Simulation summary

According to r2SCAN+U, tetragonal UCaLiF8 (space group I-4) has an unsigned on-site spin magnetic moment (U, w/ SOC) of 0.77 μB and a net spin moment μS from a spin-orbit calculation of 0.90 μB per formula unit.